First-principles data

According to hybrid DFT (HSE06), interstitial Cu in amorphous Si2N2O (mean over sites) (remark: this method missed its lab check in oxides; a learned potential made the glass) has a vertical trap level above the valence band edge for q = +2 → +1 of 1.47 eV, a vertical charge transition level below the CBM, charge +2 to +1 of 3.34 eV, a vertical trap level above the valence band edge for q = 0 → +1 of 1.37 eV, a vertical charge transition level below the CBM, charge 0 to +1 of 3.31 eV, a vertical trap level above the valence band edge for q = 0 → -1 of 4.30 eV and a vertical charge transition level below the CBM, charge 0 to -1 of 0.39 eV.